First-principles data

At the HSE06 level, Mg3ZnGe2O8 (R-3m) shows a theoretical direct band gap of 4.406 eV.

According to PBEsol, tetragonal GaMg2 (P4/nmm, #129) has a ρ_0 × λ (∥ c) of 20.42 10⁻¹⁶ Ω m².

According to evGW0@PBEsol, tetragonal Se3Sr4Te (P4/mmm, #123) has a theoretical direct band gap of 3.373 eV.

According to PET-OMat-S+D3(BJ) (machine-learned potential), trigonal Ga2STe (P-3m1, #164) (shear strain of +6.75% between the [1-100] and [0001] directions) has a lowest zone-centre optic mode frequency (negative when imaginary) of 11.25 cm^-1.